Calculations on gaseous TiCl3(dmp) (dmp: 3-dimethylaminopropyl) with PBE0-D3(BJ) yield a permanent dipole moment of 6.15 D, a HOMO eigenvalue of -7.63 eV, a calculated HOMO–LUMO gap of 5.05 eV, a zero-point energy (ZPE) of 454.6 kJ/mol, an entropy at 298 K and standard pressure of 480 J/(mol K) and a strongest infrared absorption peak, harmonic wavenumber of 428 cm⁻¹.

Calculations on interstitial Ru in ZrO2 (space group P42/nmc) with r²SCAN (remark: the spin is unsure; a lower state may be missing) yield a number of unpaired electrons (q = +5) of 1, a number of unpaired electrons (q = +4) of 0.0, a number of unpaired electrons (q = +3) of 1, a number of unpaired electrons (q = +2) of 0.0 and a number of unpaired electrons (q = 0) of 0.0.